Simulation summary

Task: estimate the HSE06 on r²SCAN geometries result for the 24 Ga atoms in underdense amorphous InGaZnO4 of density 5.24 g/cm³ (defect-free, melt-quenched sample 6) (remark: such values missed their lab check; a learned potential made the glass).
Answer: average magnitude of the ⁷¹Ga quadrupole coupling constant C_Q over all Ga atoms 16.4 MHz, magnitude of the ⁷¹Ga quadrupole coupling constant C_Q averaged over the 21 atoms with 4 O nearest neighbors 17.0 MHz and magnitude of the ⁷¹Ga quadrupole coupling constant C_Q averaged over the 3 atoms with 5 O nearest neighbors 12.1 MHz

Task: estimate the r²SCAN result for the 12 Ga atoms in amorphous phase of In-Ga-Zn-O with 3:1:2 cation stoichiometry (defect-free, melt-quenched sample 6) (remark: such values missed their lab check; a learned potential made the glass).
Answer: average magnitude of the ⁷¹Ga quadrupole coupling constant C_Q over all Ga atoms 14.0 MHz, magnitude of the ⁷¹Ga quadrupole coupling constant C_Q averaged over the 8 atoms with 4 O nearest neighbors 17.0 MHz and magnitude of the ⁷¹Ga quadrupole coupling constant C_Q averaged over the 4 atoms with 5 O nearest neighbors 7.90 MHz